Calculated properties

With ωB97X-D3(BJ), we obtain for gaseous SeH(OSiMe3)⁺ (doublet, cation of: hydrido(trimethylsiloxo)selenium) a Hirshfeld charge on the Se atom of 0.59 e, a Hirshfeld charge on the lone H on the central Se of 0.11 e, a Hirshfeld charge on the trimethylsiloxo ligand of 0.29 e, a Hirshfeld spin population on the Se atom of 0.68, a Hirshfeld spin population on the lone H on the central Se of 0.01 and a Hirshfeld spin population on the trimethylsiloxo ligand of 0.31.